DFT results

Within HSE06 on r2SCAN geometries, an O atom (bonded to 4 In at 2.13 to 2.25 Å) in a-In–Ga–Zn–O with cation ratio In:Ga:Zn = 3:1:1 (non-defective cell, melt-quench realization 8) (remark: such values missed their lab check; a learned potential made the glass; the sign means little, as η is near 1) is found to have a NQCC C_Q for ¹⁷O of 2.84 MHz.
Within r2SCAN, an O atom (bonded to 2 In and 2 Zn; 2.66 Å from the defect) at an O vacancy with one H 3.7 Å away (charge -1; as H on metal; the missing O was bonded to 2 In and 2 Zn; the metals nearest to the vacant site are Zn at 1.8 Å, In at 2.0 Å, Zn at 2.3 Å, In at 2.7 Å and In at 3.4 Å) in a-In–Ga–Zn–O with cation ratio In:Ga:Zn = 5:1:6 (remark: such values missed their lab check; a learned potential made the glass; it may ionize in a larger cell; metals trap two of the electrons, and in HSE06 such forms are almost never as stable as charge +1) is found to have a NQCC C_Q for ¹⁷O of -2.66 MHz and a quadrupolar asymmetry parameter ηQ of 0.86.
Within r2SCAN, an O atom (bonded to 1 Ga and 3 Zn at 1.91 to 2.08 Å) in gallium zinc oxide (amorphous, 1 Ga per 5 Zn) (non-defective cell, melt-quench realization 6) (remark: such values missed their lab check; a learned potential made the glass) is found to have a NQCC C_Q for ¹⁷O of -3.34 MHz and a quadrupolar asymmetry parameter ηQ of 0.86.
Within HSE06 on r2SCAN geometries, an O atom (bonded to 2 Ga and 1 Zn; 3.00 Å from the defect) at interstitial H (charge +1; as a hydroxyl; nearest metals Ga at 2.3 Å, Zn at 2.3 Å, Ga at 2.6 Å, Ga at 2.7 Å and Ga at 2.8 Å) in amorphous Ga-Zn oxide (Ga:Zn = 5:1) (remark: such values missed their lab check; a learned potential made the glass; includes a lasting rearrangement of the glass) is found to have a NQCC C_Q for ¹⁷O of 5.66 MHz.
Within LAK on r2SCAN geometries, an O atom (bonded to 1 In, 1 Ga and 1 Zn; 3.11 Å from the defect) at an O vacancy (charge 0; the missing O was bonded to 1 In, 1 Ga and 2 Zn; nearest metals In at 1.5 Å, Zn at 1.8 Å, Ga at 2.0 Å, Zn at 2.5 Å and Ga at 3.6 Å) in amorphous In-Ga-Zn oxide (In:Ga:Zn = 1:3:2) (remark: such values missed their lab check; a learned potential made the glass; the sign means little, as η is near 1) is found to have a NQCC C_Q for ¹⁷O of -3.99 MHz.
Within r2SCAN, an O atom (bonded to 3 In; 3.27 Å from the defect) at an O vacancy (charge 0; the missing O was bonded to 1 In and 2 Ga; nearest metals Ga at 1.7 Å, Ga at 2.0 Å, In at 2.4 Å, In at 2.9 Å and Ga at 3.7 Å) in indium gallium oxide (amorphous, 2 In per 1 Ga) (remark: such values missed their lab check; a learned potential made the glass; it may ionize in a larger cell) is found to have a NQCC C_Q for ¹⁷O of 5.62 MHz and a quadrupolar asymmetry parameter ηQ of 0.27.
An O atom (bonded to 3 Ga at 1.85 to 1.98 Å) in a-In–Ga–Zn–O with cation ratio In:Ga:Zn = 1:4:1 (non-defective cell, melt-quench realization 3) was studied in HSE06 on r2SCAN geometries (remark: such values missed their lab check; a learned potential made the glass), where its NQCC C_Q for ¹⁷O equals 5.08 MHz.
Within r2SCAN, an O atom (bonded to 1 In and 2 Ga; 3.61 Å from the defect) at interstitial H (charge -1; as a hydroxyl; nearest metals Ga at 2.5 Å, In at 2.6 Å, In at 2.7 Å, In at 3.0 Å and In at 3.2 Å) in a-In–Ga–Zn–O with cation ratio In:Ga:Zn = 2:3:1 (remark: such values missed their lab check; a learned potential made the glass; it may ionize in a larger cell; metals trap two of the electrons, and in HSE06 such forms are almost never as stable as charge +1) is found to have a NQCC C_Q for ¹⁷O of 5.71 MHz and a quadrupolar asymmetry parameter ηQ of 0.19.
Within HSE06 on r2SCAN geometries, an O atom (bonded to 2 In and 2 Zn; 3.20 Å from the defect) at an O vacancy with one H 4.6 Å away (charge -1; as H on metal; the missing O was bonded to 3 In and 1 Zn; the metals nearest to the vacant site are In at 1.7 Å, In at 2.3 Å, In at 2.5 Å, In at 2.5 Å and Zn at 3.5 Å) in indium zinc oxide (amorphous, 1 In per 1 Zn) (remark: such values missed their lab check; a learned potential made the glass; it may ionize in a larger cell; metals trap two of the electrons, and in HSE06 such forms are almost never as stable as charge +1; the sign means little, as η is near 1) is found to have a NQCC C_Q for ¹⁷O of -1.93 MHz.
Within LAK on r2SCAN geometries, an O atom (of a hydroxyl; neighbours Zn at 1.97 Å (which has 4 O), Zn at 2.01 Å (4 O), Zn at 2.02 Å (4 O); H at 1.032 Å; 1.03 Å from the defect) at interstitial H (charge +1; as a hydroxyl; nearest metals Zn at 2.3 Å, Zn at 2.3 Å, Zn at 2.6 Å, Zn at 2.6 Å and Zn at 2.7 Å) in indium zinc oxide (amorphous, 1 In per 5 Zn) (remark: such values missed their lab check; a learned potential made the glass) is found to have a NQCC C_Q for ¹⁷O of 3.40 MHz and a quadrupolar asymmetry parameter ηQ of 0.85.
Within HSE06 on r2SCAN geometries, an O atom (bonded to 2 In and 2 Zn; 3.50 Å from the defect) at interstitial H (charge +1; as a hydroxyl; nearest metals Zn at 2.5 Å, Zn at 2.6 Å, In at 2.8 Å, In at 2.8 Å and In at 3.2 Å) in a-In–Ga–Zn–O with cation ratio In:Ga:Zn = 2:1:2 (remark: such values missed their lab check; a learned potential made the glass; includes a lasting rearrangement of the glass) is found to have a NQCC C_Q for ¹⁷O of 2.18 MHz.
Within r2SCAN, an O atom (bonded to 2 Ga and 1 Zn; 2.33 Å from the defect) at an O vacancy (charge +2; the missing O was bonded to 1 In and 2 Ga; nearest metals Ga at 2.0 Å, In at 2.1 Å, In at 2.8 Å, Ga at 3.0 Å and Ga at 3.1 Å) in a-InGaZnO4 (cooling rate 270 K/ps) (remark: such values missed their lab check; a learned potential made the glass) is found to have a NQCC C_Q for ¹⁷O of 5.67 MHz and a quadrupolar asymmetry parameter ηQ of 0.88.
Within r2SCAN, an O atom (bonded to 3 In and 1 Ga at 1.92 to 2.20 Å) in a-In–Ga–Zn–O with cation ratio In:Ga:Zn = 1:1:2 (non-defective cell, melt-quench realization 7) (remark: such values missed their lab check; a learned potential made the glass) is found to have a NQCC C_Q for ¹⁷O of -2.52 MHz and a quadrupolar asymmetry parameter ηQ of 0.77.
An O atom (bonded to 3 In; to 4 In without the defect; 3.61 Å from the defect) at an O vacancy holding one H (charge +1; as H on metal; the missing O was bonded to 3 In; nearest metals In at 2.1 Å, In at 2.2 Å, In at 2.3 Å, In at 3.1 Å and In at 3.2 Å) in amorphous In2O3 was studied in r2SCAN (remark: such values missed their lab check; a learned potential made the glass), where its NQCC C_Q for ¹⁷O equals -3.21 MHz and its quadrupolar asymmetry parameter ηQ equals 0.63.
An O atom (bonded to 1 In and 3 Zn; 2.59 Å from the defect) at interstitial H (charge -1; as H on metal; nearest metals In at 1.8 Å, Zn at 2.2 Å, Zn at 2.5 Å, In at 2.7 Å and In at 3.0 Å) in indium zinc oxide (amorphous, 2 In per 1 Zn) was studied in r2SCAN (remark: such values missed their lab check; a learned potential made the glass; usually not the lowest form at this charge; includes a lasting rearrangement of the glass), where its NQCC C_Q for ¹⁷O equals 1.70 MHz and its quadrupolar asymmetry parameter ηQ equals 0.63.
Within LAK on r2SCAN geometries, an O atom (bonded to 1 In and 3 Ga; 2.62 Å from the defect) at an O vacancy holding two H (charge 0; as two H on metals; the missing O was bonded to 3 Ga; nearest metals Ga at 1.9 Å, Ga at 2.3 Å, Ga at 2.4 Å, Ga at 2.9 Å and Ga at 3.0 Å) in amorphous In-Ga oxide (In:Ga = 1:2) (remark: such values missed their lab check; a learned potential made the glass) is found to have a NQCC C_Q for ¹⁷O of 3.07 MHz.
Within r2SCAN, an O atom (bonded to 1 Ga and 2 Zn at 1.80 to 1.96 Å) in gallium zinc oxide (amorphous, 1 Ga per 1 Zn) (non-defective cell, melt-quench realization 4) (remark: such values missed their lab check; a learned potential made the glass) is found to have a NQCC C_Q for ¹⁷O of 5.46 MHz and a quadrupolar asymmetry parameter ηQ of 0.08.
An O atom (bonded to 2 In and 1 Zn; 3.37 Å from the defect) at an O vacancy holding one H (charge -1; as H on metal; the missing O was bonded to 2 In and 1 Ga; nearest metals In at 2.0 Å, In at 2.1 Å, Ga at 2.1 Å, Zn at 2.7 Å and Zn at 3.2 Å) in a-In–Ga–Zn–O with cation ratio In:Ga:Zn = 2:1:1 was studied in r2SCAN (remark: such values missed their lab check; a learned potential made the glass; it may ionize in a larger cell; metals trap two of the electrons, and in HSE06 such forms are almost never as stable as charge +1), where its NQCC C_Q for ¹⁷O equals -4.99 MHz and its quadrupolar asymmetry parameter ηQ equals 0.64.
An O atom (bonded to 4 Ga; 2.79 Å from the defect) at an O vacancy holding one H (charge +1; as H on metal; the missing O was bonded to 2 Ga and 1 Zn; nearest metals Ga at 1.7 Å, Zn at 3.0 Å, Ga at 3.0 Å, Ga at 3.2 Å and Ga at 3.5 Å) in gallium zinc oxide (amorphous, 2 Ga per 1 Zn) was studied in HSE06 on r2SCAN geometries (remark: such values missed their lab check; a learned potential made the glass; includes a lasting rearrangement of the glass), where its NQCC C_Q for ¹⁷O equals 3.50 MHz.
Within HSE06 on r2SCAN geometries, an O atom (bonded to 1 In and 3 Zn; to 1 In and 2 Zn without the defect; 2.41 Å from the defect) at interstitial H (charge -1; as H on metal; nearest metals Zn at 1.7 Å, In at 1.9 Å, Zn at 2.2 Å, In at 2.5 Å and Zn at 2.9 Å) in indium zinc oxide (amorphous, 1 In per 3 Zn) (remark: such values missed their lab check; a learned potential made the glass; usually not the lowest form at this charge) is found to have a NQCC C_Q for ¹⁷O of 1.95 MHz.
Within HSE06 on r2SCAN geometries, an O atom (bonded to 4 Zn at 1.95 to 2.02 Å) in a-In–Ga–Zn–O with cation ratio In:Ga:Zn = 1:3:6 (non-defective cell, melt-quench realization 5) (remark: such values missed their lab check; a learned potential made the glass) is found to have a NQCC C_Q for ¹⁷O of -0.96 MHz.
An O atom (bonded to 2 In and 1 Ga; 2.63 Å from the defect) at interstitial H (charge -1; as H on metal; nearest metals Ga at 1.7 Å, In at 1.8 Å, Ga at 2.3 Å, In at 2.8 Å and Ga at 3.6 Å) in amorphous In-Ga oxide (In:Ga = 1:5) was studied in LAK on r2SCAN geometries (remark: such values missed their lab check; a learned potential made the glass; usually not the lowest form at this charge), where its NQCC C_Q for ¹⁷O equals 3.86 MHz.
Within r2SCAN, an O atom (bonded to 1 In and 3 Zn at 1.98 to 2.08 Å) in indium zinc oxide (amorphous, 1 In per 2 Zn) (non-defective cell, melt-quench realization 6) (remark: such values missed their lab check; a learned potential made the glass) is found to have a NQCC C_Q for ¹⁷O of -3.28 MHz and a quadrupolar asymmetry parameter ηQ of 0.55.
An O atom (bonded to 3 In and 1 Ga; 2.82 Å from the defect) at an O vacancy with one H 3.2 Å away (charge -1; as H on metal; the missing O was bonded to 2 In, 1 Ga and 1 Zn; the metals nearest to the vacant site are Ga at 1.5 Å, In at 1.9 Å, In at 2.1 Å, Ga at 3.7 Å and In at 3.8 Å) in amorphous In-Ga-Zn oxide (In:Ga:Zn = 4:1:1) was studied in r2SCAN (remark: such values missed their lab check; a learned potential made the glass; it may ionize in a larger cell; metals trap two of the electrons, and in HSE06 such forms are almost never as stable as charge +1; includes a lasting rearrangement of the glass), where its NQCC C_Q for ¹⁷O equals -2.40 MHz and its quadrupolar asymmetry parameter ηQ equals 0.28.